1. Gd3O2F4 in I4/mmm: DFT-PBEsol mass per unit volume 8.181 g/cc, nearest-neighbor distance averaged over all atoms 2.243 Å, cell parameter a 3.599 Å, c-axis lattice parameter 18.17 Å, average of the 9 shortest interatomic distances from the O site 2.666 Å
2. AgPtBr6 in C2/m, No. 12: r²SCAN+D3(BJ) mass per unit volume 5.611 g/cc, nearest-neighbor distance averaged over all atoms 2.507 Å, cell parameter a 6.568 Å, unit cell dimension b 10.78 Å, c-axis lattice parameter 6.742 Å, conventional unit cell angle β 104.0 deg